Mg2Pd3Sn intermetallic (P-3m1, #164), (11-20)-oriented surface, t_film = 11.3 Å by HSE06 → density of states within about 0.2 eV of the Fermi level 0.314 states/eV per atom
InGa4Al (C2/m), (100) surface, 6.8 Å film by HSE06 → density of states within about 0.2 eV of the Fermi level 0.337 states/eV per atom
Ni2AuGa intermetallic (Pmma, #51), (100)-oriented surface, t_film = 8.9 Å by PBEsol → density of states within about 0.2 eV of the Fermi level 0.621 states/eV per atom
Fe7Ni2, (0001) film, about 7 Å thick ({111} on the underlying cubic axes) by HISS → density of states within about 0.2 eV of the Fermi level 0.220 states/eV per atom, spin polarisation near the Fermi level 8.30 %, largest spin moment on one atom 3.309 μB